DFT results

| formula | space group | experimental value | method | density of states within about 0.4 eV of the Fermi level [states/eV per atom] | spin polarisation near the Fermi level [%] | largest spin moment on one atom [μB] |
|---|---|---|---|---|---|---|
| Mn₃Ge | I4/mmm, no. 139 | ordered moment = 1.9 μB (D0_22, for Mn, 298 K, composition Mn3.4Ge, site II) | r2SCAN | 0.536 | -28.76 | 3.710 |